DFT results

PBEsol+DMFT gives A15-type V3Ge (-1.5% [110] uniaxial strain) a maximum long-time d-shell magnetic moment in the paramagnetic phase of 0.313 μ_B, a largest instantaneous d-electron local moment of 1.891 μ_B and an effective mass enhancement of 1.329.